formula  space group  system  method  ¹³C Fermi contact term a [MHz]  b(¹³C) (where A∥ = a + 2b) [MHz]  site spin magnetisation (Voronoi-cell integration) [electrons]
4H-CSi  -  complex of a Si-on-C antisite and an Al-for-Si substitution, 4H polytype, charge 0, spin 1/2, on the quasi-cubic site of C and the quasi-cubic site of Si, about C3v symmetry, nucleus: C with 4 Si at 1.87 to 1.90 Å, 3.2 Å from the atom with the most spin, mean of 3 alike  DD-PBE0 on HSE06 geometries  11.2  3.20  0.031
C  Fd-3m, #227  substitutional Mo impurity, charge 0, spin 1, about Td symmetry, nucleus: C with 4 C at 1.52 to 1.55 Å, 3.93 Å from the atom with the most spin, mean of 12 alike  PBEsol on HSE06 geometries  1.46  0.45  0.004